r2SCAN, harmonic run on Ba₅Al₆O₁₄ (space group Cmc2₁) finished: lowest optical phonon at Γ (negative if imaginary) by r2SCAN = 12 cm⁻¹, highest phonon at Γ without the LO shift by r2SCAN = 868 cm⁻¹, lowest phonon among the waves that double the cell (negative if imaginary) by r2SCAN = 12 cm⁻¹, most imaginary phonon (negative, or 0 if there is none) by r2SCAN = 0 cm⁻¹, top of the phonon spectrum by r2SCAN = 883 cm⁻¹, mean phonon frequency by r2SCAN = 376 cm⁻¹
r2SCAN, harmonic run on ilmenite-type CuVO₃ (space group R3̄), element: Cu finished: lowest optical phonon at Γ (negative if imaginary) by r2SCAN = 122 cm⁻¹, highest phonon at Γ without the LO shift by r2SCAN = 711 cm⁻¹, lowest phonon among the waves that double the cell (negative if imaginary) by r2SCAN = 51 cm⁻¹, most imaginary phonon (negative, or 0 if there is none) by r2SCAN = 0 cm⁻¹, top of the phonon spectrum by r2SCAN = 733 cm⁻¹, mean phonon frequency by r2SCAN = 353 cm⁻¹